DFT results

PBEsol on HSE06 geometries run on baddeleyite-type hafnium oxide, Pd substitutional on Hf, charge +1, spin 1/2, about C1 symmetry, nucleus: O with 3 Hf at 2.04 to 2.18 Å, 2.72 Å from the atom with the most spin finished: isotropic ¹⁷O hyperfine coupling a = -6.64 MHz, axial ¹⁷O hyperfine coupling b (A∥ = a + 2b) = -13.4 MHz, quadrupole coupling eQVzz/h of ¹⁷O = 1.20 MHz, net spin on the atom (in its Voronoi cell) = 0.086 electrons